Computed values

Compound; Space group; System; Method; Remark; Change in relaxed work of separation per Sc atom (bulk-to-surface segregation energy, negative if embrittling) [eV]; Relative change in relaxed work of separation with respect to the pure crystal [%]
Rh; Fm3̄m; (111) cleavage with Sc replacing Rh atoms at the fracture plane, 4.0 Sc per nm² or 1 per 4 primitive cells of the plane, neutral cell, cut between atomic planes 2.19 Å apart; r2SCAN+rVV10 on r2SCAN geometries; "the same calculation in r2SCAN missed its lab check; r2SCAN probably overstates the clean faces' magnetism"; -0.32; -3.9